[DFT (r2SCAN)] Zr₂Ni₂Ge (space group C2/c): ΔH_f = -0.61 eV/atom
[hybrid DFT (HSE06)] ZnCoMnF6 (space group P-31c): theoretical smallest direct gap = 4.42 eV